At the HSE06 level, CsLu(SeO3)I2 in No. 11 shows a calculated direct band gap of 5.06 eV, a calculated energy gap including spin-orbit interaction of 4.75 eV, a ρ of 4.90 g/cm3 and an energy above the convex hull of competing phases of 35 meV/atom.